{"formula": "Pt10Mg2As3P", "sg": "No. 5", "case": "constrained to the Mg2Ni10As3P lattice", "xc": "PBEsol", "avg. NN distance r_NN [Å]": 2.220, "mean first-shell distance at the Pt site [Å]": 2.503}
{"formula": "C28H30O2S2", "sg": "No. 2", "xc": "SCAN+rVV10", "calculated band-gap energy [eV]": 0.9}
{"formula": "SnTl2F6", "sg": "No. 225", "xc": "HSE06@PBE", "calculated direct band gap [eV]": 5.569}
{"formula": "MoV4Ta", "sg": "No. 65", "xc": "PBEsol", "V/N [Å³/atom]": 14}
{"formula": "Nb2Y5O12", "sg": "No. 12", "case": "(001) in-plane biaxial strain of +1%", "xc": "MACE-MPA-0 (machine-learned potential)", "energy difference ΔE with respect to the unstrained lattice [meV/atom]": 2.148, "half-trace of the in-plane stress tensor (compression negative) [GPa]": 2.468}
{"formula": "Al4As3Sb", "sg": "No. 160", "case": "under uniaxial strain of -2% in the [0001] direction", "xc": "PBEsol", "V/N [Å³/atom]": 24}
{"formula": "CoMg4", "sg": "No. 72", "xc": "HSE06", "net spin moment [Bohr magnetons per atom]": 0.3}
{"formula": "Mg2Sr3P4", "sg": "No. 12", "xc": "MACE-MPA-0 (machine-learned potential)", "remark": "without LO-TO splitting", "highest Γ-point phonon frequency [cm^-1]": 369}